First-principles data

amorphous La33.9Mg5.1Sr3.4O54.2N3.5 by r2SCAN+rVV10 (remark: a learned potential made the glass; this method failed its lab check; its conductivities tend to be low) → kAF (T = 600 K) 0.777 W/(m K)